Calculated properties

Rh + Re system (two neutral atoms in free space), head-on impact, CM-frame energies, lowest electronic state obtained by scalar-relativistic Hartree-Fock (remark: not checked against measurements) -> minimum interatomic separation R_min in a collision at 300 eV 0.953 Å, minimum interatomic separation R_min in a collision at 1000 eV 0.726 Å, minimum interatomic separation R_min in a collision at 3000 eV 0.534 Å
T-phase (P42/nmc) HfO2 (001) film with 6 layers of metal ions and vacuum on both sides, indexed using lattice parameters 3.6, 3.6 and 5.2 Å, applied biaxial strain of +3%, nothing adsorbed, symmetry-restricted geometry by r2SCAN+rVV10 (remark: not checked against measurements; keeps its phase only while its symmetry is held) -> layer-averaged bond length for cation layer 1 (layer 1 outermost, both faces averaged) 2.064 Å, layer-averaged bond length for cation layer 2 (layer 1 outermost, both faces averaged) 2.127 Å, layer-averaged bond length for cation layer 3 (layer 1 outermost, both faces averaged) 2.149 Å
missing oxygen atom in the amorphous Ga2O3 network, mean over samples, Fermi level at the conduction band minimum, against ½O2 by HISS (remark: a learned potential made the glass; not checked against measurements) -> E_form (q = +2, most stable site) 4.39 eV, E_form (q = 0, most stable site) 3.18 eV
CW (space group P-6m2), Ni diffusion by exchange with a vacancy, at a C lattice site with a paired C vacancy, rich limits bounded by the pure elements or by spontaneously forming vacancies, no competing compounds included by RPBE on r2SCAN geometries (remark: the same calculation in r2SCAN missed its lab check; diffusion in real samples may be far faster) -> diffusion activation energy at the equilibrium vacancy concentration under W-rich conditions 4.08 eV, diffusion activation energy at the equilibrium vacancy concentration under C-rich conditions 4.49 eV
gas-phase reaction P(OH)3 → P(OH)2 + OH by CCSD(T)//PBE0-D3(BJ) (remark: not checked against measurements) -> ΔH_diss(298 K) of the bond 440.1 kJ/mol
diamond cubic Si, Pt_Si center, charge +1, spin 1/2, about C3v symmetry, nucleus: Si with 4 Si at 2.35 to 2.36 Å, 5.88 Å from the atom with the most spin, mean of 3 alike by r2SCAN on HSE06 geometries (remark: the isotropic part lacks core polarization) -> isotropic part of the ²⁹Si hyperfine tensor -5.91 MHz, A_dip(²⁹Si) (A∥ = A_iso + 2A_dip) -1.40 MHz
amorphous InGaZnO4 quenched at 3 K/ps, In atom (bonded to 6 O at 2.07 to 2.51 Å), pristine structure from quench run 2 by r2SCAN (remark: such values missed their lab check, which had only other elements; a learned potential made the glass) -> indium-115 quadrupolar coupling C_Q -273 MHz, EFG asymmetry parameter η 0.63
SiBr3/TaSi2(10-12) (Si-terminated) by rev-vdW-DF2 -> net QTAIM charge on the adsorbate -0.53 e, Δφ on adsorption at 1.53 nm² per adsorbate 0.20 eV, highest harmonic wavenumber of the adsorbate 397 cm-1
the reaction CH2CHCCH2O* → CHCHCCH2O* + H* on Ru(10-15) by optB88-vdW//rev-vdW-DF2 (remark: not checked against measurements) -> ΔrE for separately adsorbed species -0.35 eV
the reaction PO* → O* + P* on Si-terminated IrSi(011) (axes b < a < c) by rev-vdW-DF2 -> length of the breaking O-P bond in the transition state 2.73 Å, TS imaginary mode frequency with a frozen slab (absolute value) 105 cm-1, net adsorbate charge at the transition state from Bader analysis -1.12 e, ΔZPE‡ (forward) -0.03 eV
substitutional chlorine impurity (Cl_O) in amorphous In-Ga-Zn-O of composition In:Ga:Zn = 2:1:1, O site, originally CN = 4 with r(O–Zn) = 1.99, 2.02 Å and r(O–In) = 2.15, 2.17 Å, EC − EF = 0, w.r.t. ½Cl2 and ½O2 by HSE06 (relaxed in HSE06) (remark: a learned potential made the glass; not checked against measurements; one site in one model; includes a lasting rearrangement of the glass) -> defect formation energy, q = -1 2.58 eV
pristine (0001) facet of α-phase Al2O3, O atom (in C4H10AlO; bonded to C and Al, and to Al of the surface) of reacted AlMe2(OiPr) (split into C4H10AlO (on Al and O) and CH3 (on Al)), coverage 0.73 × 10¹⁴ cm⁻² by PBEsol ΔSCF on r2SCAN+rVV10 geometries (remark: its lab check passed, but had no case like this; other products may be lower) -> O 1s binding energy (referenced to the vacuum level of the adsorbate-free surface, calibrated to one measured line) 537.65 eV, O 1s BE shift from the substrate signal 2.18 eV
overall reaction Mo(PF3)6(g) + 2 SiH3CH3(g) = MoSi2(s) + 6 PF3(g) + 2 H2(g) + 2 CH4(g) by RPBE//rev-vdW-DF2 (remark: this method missed its lab check, putting depositions too far uphill) -> ZPE-uncorrected reaction energy (electronic energies only) -0.20 eV, Gibbs reaction energy at 200 °C, all gases at 1 bar each -5.39 eV, Gibbs reaction energy at 300 °C, all gases at 1 bar each -6.39 eV, Gibbs reaction energy at 400 °C, all gases at 1 bar each -7.37 eV
SiH2Br adsorbed on the Mo(110) surface by rev-vdW-DF2 (remark: some starts fell apart, so it may be short-lived) -> minimum adsorbate–surface Si–Mo distance 2.50 Å, minimum adsorbate–surface H–Mo distance 1.84 Å, maximum Si-H bond length within the adsorbate 1.74 Å, Si–Br bond length in the adsorbate 2.24 Å
gas-phase protolysis MoH2Cp2 + CH3OH → MoH(CH3O)Cp2 + H2 by transition-state theory with Eckart tunneling on PW6B95-D3(BJ)//ωB97X-D3(BJ) (remark: the same calculation in ωB97M-V missed its lab check on rates) -> log10 of the high-pressure-limit rate constant (cm³ molecule⁻¹ s⁻¹) at 100 °C -43.9, log10 of the high-pressure-limit rate constant (cm³ molecule⁻¹ s⁻¹) at 200 °C -37.7, log10 of the high-pressure-limit rate constant (cm³ molecule⁻¹ s⁻¹) at 300 °C -33.5, log10 of the high-pressure-limit rate constant (cm³ molecule⁻¹ s⁻¹) at 400 °C -30.6
Os2Al3 (space group I4/mmm), Al on Os's site paired with one Os vacancy by r2SCAN (remark: this method missed its lab check on diffusion in compounds; a lower path may exist; uses lower magnetic states in which it wasn't relaxed) -> activation energy for migration along [001] 2.99 eV, activation energy for diffusion along c (formation + migration), stoichiometric crystal at 300 °C 5.87 eV